{"formula": "2H-MoTe2 (P63/mmc) with Se on 1% of the Te sites (2.6×10²⁰ cm⁻³)", "case": "bulk layered crystal, periodic array of neutral dopants, at the undoped r2SCAN+rVV10 lattice, no spin-orbit coupling", "xc": "TASK on r²SCAN+rVV10 geometries", "remark": "not checked against measurements", "computed bandgap of the undoped material [eV]": 1.086, "computed occupied–unoccupied gap of the doped cell on the sampled k-grid [eV]": 1.079}
{"formula": "InGaZnO4 (R3m) containing 3.1×10²¹ cm⁻³ of Tl_Zn defects (25% of Zn sites)", "case": "host crystal with unmixed Ga and Zn layers at its undoped r2SCAN lattice constants, regularly spaced neutral dopants, without spin-orbit effects", "xc": "TASK on r²SCAN geometries", "remark": "not checked against measurements", "computed bandgap of the undoped material [eV]": 2.669}
{"formula": "GaSb (F-43m) with 6.25% of the Ga atoms replaced by Si (1.1×10²¹ cm⁻³)", "case": "neutral dopants in a periodic supercell, lattice constants fixed at the undoped r2SCAN+rVV10 values, without SOC", "xc": "LAK on r²SCAN geometries", "remark": "not checked against measurements", "computed bandgap of the undoped material [eV]": 0.754}